A Zn atom (bonded to 4 O; 3.28 Å from the defect) at an O vacancy (charge 0; the missing O was bonded to 1 In and 2 Ga; nearest metals Ga at 1.7 Å, In at 2.0 Å, Ga at 2.1 Å, Ga at 3.0 Å and Zn at 3.3 Å) in a-InGaZnO₄ (cooling rate 270 K/ps) was studied in HSE06 on r²SCAN geometries (remark: such values missed their lab check; a learned potential made the glass), where its nuclear quadrupole coupling constant C_Q of ⁶⁷Zn equals 28.5 MHz.
A Zn atom (bonded to 5 O; to 4 O without the defect; 3.78 Å from the defect) at interstitial H (charge +1; as a hydroxyl; nearest metals Zn at 2.3 Å, Ga at 2.5 Å, Zn at 2.5 Å, In at 2.6 Å and Zn at 2.9 Å) in amorphous In-Ga-Zn-O (In:Ga:Zn = 1:1:4) was studied in r2SCAN (remark: such values missed their lab check; a learned potential made the glass; includes a lasting rearrangement of the glass), where its nuclear quadrupole coupling constant C_Q of ⁶⁷Zn equals 18.2 MHz and its asymmetry parameter of the nuclear quadrupole interaction equals 0.58.
Within r²SCAN with semicore states, a Zn atom (bonded to 4 O at 1.92 to 2.02 Å) in amorphous In-Ga-Zn-O (In:Ga:Zn = 1:3:6) (defect-free, quenched sample 2) (remark: such values missed their lab check; a learned potential made the glass; the sign means little, as η is near 1) is found to have a nuclear quadrupole coupling constant C_Q of ⁶⁷Zn of -17.4 MHz.